r2SCAN+rVV10 run on amorphous HfO2 surface bearing 6.7 OH groups per nm², reaction Mo(cht)(CO)3 → Mo(cht)(CO)2* + CO (Mo(cht)(CO)3 = tricarbonyl(cycloheptatriene)molybdenum), slab cell with a surface area of 1.19 nm² (remark: this method missed its lab check on barriers; one patch of a glass that a learned potential made; the saddle may be that of another motion) finished: energy barrier with respect to the adsorbed state = 1.61 eV, saddle-point energy relative to the isolated reactants = 0.39 eV